Computed values

Hg10GeTcSe4S8 (P1) was studied in r²SCAN+rVV10, where its net magnetization equals 0.00 μ_B/atom. Within r2SCAN, K3NbO5 (Pnma) is found to have a calculated direct band gap of 4.39 eV and a calculated band gap in the presence of spin-orbit coupling of 4.39 eV. Mo2NbCuSe6 (Cmc2_1) was studied in r²SCAN+rVV10, where its average volume per atom equals 20.0 Å3/atom. The (110) surface of Ta2Co3Rh3 (Im-3m) was studied in r2SCAN, where its surface formation energy equals 2.64 J/m². Within r2SCAN, Sc4As3Se (I4/mmm) is found to have a net magnetization of 0.00 μ_B/atom. Within HSE06, CdS (P63/mmc) is found to have a calculated direct band gap of 1.71 eV and a calculated band gap in the presence of spin-orbit coupling of 1.69 eV. In experiments on CdS (P63mc), the band gap is 2.42 eV (bulk). In experiments on CdS (hexagonal (greenockite)), the band gap is 2.42 eV (direct). Within DD-r²SCANH with spin-orbit coupling, TaRhPb2O6 (Fm-3m) is found to have a calculated bandgap of 2.58 eV. Within HSE06, RhCsGeSe2S2 (R3) is found to have a calculated bandgap of 2.03 eV.